DFT results

At the DFT (r2SCAN) level, tetragonal LaCoGa in P4/nmm, no. 129 shows a maximum local magnetic moment of 1.47 Bohr magnetons, a magnetization of 0.00 T, a magnitude of the spin polarization at the Fermi level of 0.00 % and an energy change from FM to the most stable non-FM ordering of -34 meV per magnetic atom.